initially bare InP(110), after adsorbing 16.3 O per nm², 1.47 nm² cell by HSE06//r²SCAN+rVV10 (remark: a rebuilt layer, which a real surface needn't reach; r2SCAN+rVV10 missed its lab check on level shifts) -> E_HOMO of the slab's top half (vs. vacuum level) -7.31 eV, lowest unoccupied eigenvalue of the upper half of the slab, aligned to the vacuum level -5.14 eV
α-quartz SiO2(10-10) with 7.6 vicinal silanols per nm², after replacing 7.6 OH per nm² by F, 1.31 nm² cell by HSE06//r²SCAN+rVV10 -> E_HOMO of the slab's top half (vs. vacuum level) -10.51 eV, lowest unoccupied eigenvalue of the upper half of the slab, aligned to the vacuum level -1.91 eV
a rearranged form of hydroxylated tetragonal SrTiO3(001), SrO-ended, with OH that bridge two Sr and lattice OH, after replacing 3.3 OH per nm² by Br, 1.21 nm² cell by r²SCAN+rVV10 -> E_HOMO of the slab's top half (vs. vacuum level) -7.75 eV, lowest unoccupied eigenvalue of the upper half of the slab, aligned to the vacuum level -5.19 eV
initially clean, unterminated 4H-SiC(11-20) after adsorbing 11.2 nm⁻² of F, 1.07 nm² cell by HSE06//r²SCAN+rVV10 (remark: a rebuilt layer, which a real surface needn't reach; r2SCAN+rVV10 missed its lab check on level shifts) -> E_HOMO of the slab's top half (vs. vacuum level) -7.02 eV, lowest unoccupied eigenvalue of the upper half of the slab, aligned to the vacuum level -5.25 eV